Calculated properties

## Y4SiSe3 (space group I4/mmm)
HSE06 hybrid DFT results
near-Fermi-level density of states (DOS, window half-width ≈ 0.2 eV): 0.300 states/eV per atom

## Y4AgIn (space group P4/mmm)
HISS results
near-Fermi-level density of states (DOS, window half-width ≈ 0.2 eV): 1.058 states/eV per atom

## MgTi2Ir2, (101) film, ~11 Å thick, indexed on the ordered crystal's axes, outermost Ir replaced by Rh
HSE03 results
near-Fermi-level density of states (DOS, window half-width ≈ 0.2 eV): 0.558 states/eV per atom

## Ti2TaMn (space group P4/mmm), (110) surface, 4.2 Å film
optB88-vdW results
near-Fermi-level density of states (DOS, window half-width ≈ 0.2 eV): 1.232 states/eV per atom

## BaMg2PtAu (space group I4mm), (100) surface, 6.6 Å film
r2SCAN meta-GGA results
remark: doubtful
near-Fermi-level density of states (DOS, window half-width ≈ 0.2 eV): 0.284 states/eV per atom

## Sr2Ag2In(100) slab (space group C2/c), 10.3 Å thick film
HSE06 hybrid DFT results
near-Fermi-level density of states (DOS, window half-width ≈ 0.2 eV): 0.491 states/eV per atom

## MgSc3Pd2(110) slab (space group P4/mmm), 11.9 Å thick film
HSE06 hybrid DFT results
near-Fermi-level density of states (DOS, window half-width ≈ 0.2 eV): 0.641 states/eV per atom

## TaGa2Al(100) slab (space group I4/mmm), 15.2 Å thick film
optB88-vdW results
near-Fermi-level density of states (DOS, window half-width ≈ 0.2 eV): 0.371 states/eV per atom

## Au2Cu2SnBi(100) slab (space group I4mm), 4.2 Å thick film
DFT (PBEsol) results
remark: doubtful
near-Fermi-level density of states (DOS, window half-width ≈ 0.2 eV): 0.384 states/eV per atom

## TiRuAgAl (space group I-4m2)
r2SCAN+rVV10 results
near-Fermi-level density of states (DOS, window half-width ≈ 0.2 eV): 0.652 states/eV per atom
Fermi-surface average of vF: 3.592 10⁵ m/s

## CuInSn (space group P4/nmm)
r2SCAN meta-GGA results
near-Fermi-level density of states (DOS, window half-width ≈ 0.2 eV): 0.384 states/eV per atom

## MgY4Zn2Al (space group R-3m)
r2SCAN meta-GGA results
near-Fermi-level density of states (DOS, window half-width ≈ 0.2 eV): 0.853 states/eV per atom

## Ca4Ga2Al (space group R-3m)
TM results
near-Fermi-level density of states (DOS, window half-width ≈ 0.2 eV): 0.547 states/eV per atom

## Zr5AgIn4 (space group P4/mmm), (101) surface, 9.2 Å film
optB88-vdW results
near-Fermi-level density of states (DOS, window half-width ≈ 0.2 eV): 0.906 states/eV per atom

## BaNiGe2(10-10) slab (space group R-3m), 11.7 Å thick film
r2SCAN meta-GGA results
near-Fermi-level density of states (DOS, window half-width ≈ 0.2 eV): 0.409 states/eV per atom

## Sc3Ru2Ir (space group P4/mmm)
HSE06 hybrid DFT results
near-Fermi-level density of states (DOS, window half-width ≈ 0.2 eV): 0.360 states/eV per atom

## TiPt4 (space group Imma)
HSE06 hybrid DFT results
near-Fermi-level density of states (DOS, window half-width ≈ 0.2 eV): 0.520 states/eV per atom

## TiV2Si6(001) slab (space group C222), 19.1 Å thick film
HSE06 hybrid DFT results
near-Fermi-level density of states (DOS, window half-width ≈ 0.2 eV): 0.331 states/eV per atom

## ordered IrIn0.2Ga0.8(101) slab (space group P4/mmm), 11.8 Å thick film
r2SCAN+SOC results
remark: doubtful
near-Fermi-level density of states (DOS, window half-width ≈ 0.2 eV): 0.388 states/eV per atom

## Hf6ZnSn2(10-10) slab (space group P-62m), 6.6 Å thick film
r2SCAN+SOC results
near-Fermi-level density of states (DOS, window half-width ≈ 0.2 eV): 1.299 states/eV per atom

## Rh2PdZn3(101) slab (space group P4/mmm), 11.3 Å thick film
r2SCAN+D3(BJ)+SOC results
near-Fermi-level density of states (DOS, window half-width ≈ 0.2 eV): 0.482 states/eV per atom

## Nb2CoAl3, (10-10) film, ~13 Å thick, indexed on the ordered crystal's axes, outermost Al replaced by Ru
r2SCAN meta-GGA results
near-Fermi-level density of states (DOS, window half-width ≈ 0.2 eV): 0.893 states/eV per atom

## Ca2LaAu2(101) slab (space group P4/mbm), 7.6 Å thick film
DFT (PBEsol) results
near-Fermi-level density of states (DOS, window half-width ≈ 0.2 eV): 0.928 states/eV per atom

## Rh2B(001) slab (space group Pnnm), 9.4 Å thick film
HISS+SOC results
near-Fermi-level density of states (DOS, window half-width ≈ 0.2 eV): 0.456 states/eV per atom